Computed values

At the HSE level, an O vacancy with added 2 H near the interface of orthorhombic Hf0.5Zr0.5O2(100) on amorphous SiO2 (0.3 Å into the orthorhombic Hf0.5Zr0.5O2 from interface 1) (remark: one site in one model; this method missed its lab check) shows an isotropic HFCC (91Zr) of the atom with the largest spin population, charge state +1 of 107.3 MHz.

According to HSE, oxygen vacancy (V_O) close to the interface between amorphous ZrO2 and amorphous Al2O3 (z = 0.1 Å into a-Al2O3 (z = 0 at interface 1), bonding neighbors: 1 Al, 2 Zr) (remark: one site in one model; this method missed its lab check) has an isotropic HFCC (91Zr) of the atom with the largest spin population, charge state -1 of 7.6 MHz.